DFT results

According to HSE06@PBE, a freestanding sheet of Cl2N2SnZr (C2/m) (1-layer) has an E_vac − E_VBM of 7.86 eV. At the PBE+D2 level, a sheet of Sb2SSeTe (R3m) (2 layers) (remark: doubtful) shows an E_vac − E_VBM of 5.85 eV. At the hybrid DFT (HSE06) level, the GeSc2Se2Te2 (100) surface (Imm2) (thickness t = 8.3 Å) shows an E_vac − E_VBM of 4.61 eV. According to hybrid DFT (HSE06), the (11-20) surface of Mg2CdZnO4 (P3m1) (5.0 Å film) has an E_vac − E_VBM of 6.62 eV. At the PBEsol+D3 level, the chalcopyrite CuGaS2 (110) surface (thickness t = 7.5 Å) shows an E_vac − E_VBM of 5.43 eV. According to DFT (LDA), the (11-20) surface of SnSi3 (R3m) (6.1 Å film, hydrogen-capped) has an E_vac − E_VBM of 4.97 eV. At the DFT-PBEsol level, the (010) surface of MgZnO2 (Pmc21) (5.6 Å film) shows an E_vac − E_VBM of 5.48 eV. According to HSE06@PBE, a freestanding sheet of ε-MoO3 (1-layer) has an E_vac − E_VBM of 9.58 eV. In experiments on MoO3 (Pnma), the ionisation energy is 9.5 eV.